Q: What does DFT (r2SCAN) give for Li2Mn2N3 (space group C2/m)?
A: The maximum local moment m_max is 2.04 Bohr magnetons, the magnetisation μ0M is 0.00 T, the absolute spin polarisation at the Fermi level is 0.00 % and the lowest energy among non-FM spin configurations, referenced to FM is -210 meV per magnetic atom.